Simulation summary

| Formula | Symmetry | Theory | Result |
|---|---|---|---|
| In-Ga-Sn compound In8Ga2Sn | C2/m | r2SCAN | mean Bader atomic volume of indium 25.8 Å³; mean Bader atomic volume of gallium 21.5 Å³; mean Bader atomic volume of tin 29.8 Å³ |
| Cu6TaVSe8 | P-4m2 | r2SCAN | Pugh ratio (K/G) 1.62; P-wave velocity VP 3.49 km/s; transverse acoustic velocity 2.03 km/s; average sound speed v_avg 2.26 km/s; TD 239 K; κ_min 0.53 W m⁻¹ K⁻¹ |